With r2SCAN+rVV10, we obtain for ThTe3 in P21/m an E_exf per unit area of 17.7 meV/Å² and an exfoliation energy excluding the vdW contribution of 4.4 meV/Å².

With r2SCAN, we obtain for lithium-doped ZnTe with a dopant concentration of 10^18.3 cm⁻³, annealed at 450 °C after growth at 1000 °C, an anion share of 0.55 and a hydrogen partial pressure of 10^0 bar a log10 of the hole concentration in cm⁻³ of 18.77, a log10(compensating charge concentration [cm^-3]) of 15.38, a log₁₀ of the solute saturation concentration in cm⁻³ of 20.60 and a dopant supersaturation of -0.773 eV.